Calculated properties

the reaction of 5 Mo(CO)₆ with 3 SiH₄, both gaseous, to give solid Mo₅Si₃ plus 30 CO and 6 H₂ in the gas phase was studied in CCSD(T) with measured sublimation enthalpies and rev-vdW-DF2's formation energy of the solid, where its ΔH_298K for the reaction equals 8.94 eV.
the reaction 2 MoOCl4(g) + 21/2 SiH2Cl2(g) → MoSi2(s) + MoO2Cl2(g) + 3/2 SiCl4(g) + 7 SiHCl3(g) + 7 H2(g) was studied in CCSD(T) with measured sublimation enthalpies and rev-vdW-DF2's formation energy of the solid, where its ΔH_298K for the reaction equals -8.05 eV.
the reaction Ti(CH3)Cl3(g) + 2 SiHCl3(g) + 4 H2(g) → TiSi2(s) + CH4(g) + 9 HCl(g) was studied in ωB97M(2) with measured sublimation enthalpies and rev-vdW-DF2's formation energy of the solid (remark: the same calculation in ωB97M-V missed its lab check), where its ΔH_298K for the reaction equals 5.10 eV.
Within ωB97M(2) with measured sublimation enthalpies, the reaction Ni(Me-amd)2(g) + 4 NH3(g) → Ni(s) + 8 HCN(g) + 11 H2(g) (Me-amd: N,N'-dimethylacetamidinate) (remark: the same calculation in ωB97M-V missed its lab check) is found to have a ΔH_298K for the reaction of 12.39 eV.
the overall reaction MoF$_5$ (g) + 5 Al(CH$_3$)$_3$ (g) → Mo (s) + 5 Al(CH$_3$)$_2$F (g) + 5/2 C$_2$H$_6$ (g) was studied in ωB97M(2) with measured sublimation enthalpies (remark: the same calculation in ωB97M-V missed its lab check), where its ΔH_298K for the reaction equals -8.88 eV.
Within ωB97M(2) with measured sublimation enthalpies, the reaction 2 Zn(C2H5)2(g) + WO2Cl2(g) → W(s) + 2 Zn(C2H5)Cl(g) + C2H4(g) + 2 CO(g) + 3 H2(g) (remark: the same calculation in ωB97M-V missed its lab check) is found to have a ΔH_298K for the reaction of 2.51 eV.
the net deposition reaction 3 Ni(CO)$_4$(gas) + Al(CH$_3$)$_3$(gas) = Ni$_3$Al(solid) + 12 CO(gas) + 3 CH$_3$(gas) was studied in CCSD(T) with measured sublimation enthalpies and rev-vdW-DF2's formation energy of the solid, where its ΔH_298K for the reaction equals 8.90 eV.
Within ωB97M(2) with measured sublimation enthalpies and rev-vdW-DF2's formation energy of the solid, the reaction Co(EtCp)2(g) + Si2Cl6(g) + 8 H2(g) → CoSi2(s) + 7 C2H4(g) + 6 HCl(g) (remark: the same calculation in ωB97M-V missed its lab check) is found to have a ΔH_298K for the reaction of 6.14 eV.
the reaction Pt(CH3)3Cp(g) + (CH3)3CNH2(g) → Pt(s) + CH3C(CH2)NH2(g) + 9/2 C2H4(g) was studied in CCSD(T) with measured sublimation enthalpies, where its ΔH_298K for the reaction equals 1.48 eV.
Within CCSD(T) with measured sublimation enthalpies, the reaction 1/3 [CuI]3(g) + 1/4 SiH4(g) → Cu(s) + 1/4 SiI4(g) + 1/2 H2(g) is found to have a ΔH_298K for the reaction of -0.15 eV.
the reaction 1/2 [RuCl2(CO)3]2(g) + Zn(C2H5)2(g) → Ru(s) + ZnCl2(g) + C2H4(g) + C2H6(g) + 3 CO(g) was studied in ωB97M(2) with measured sublimation enthalpies (remark: the same calculation in ωB97M-V missed its lab check), where its ΔH_298K for the reaction equals 0.95 eV.
Within CCSD(T) with measured sublimation enthalpies, the reaction Ir(CH2CHCHCH2)Cp(g) + CH3OH(g) → Ir(s) + 9/2 C2H2(g) + CO(g) + 3 H2(g) is found to have a ΔH_298K for the reaction of 9.06 eV.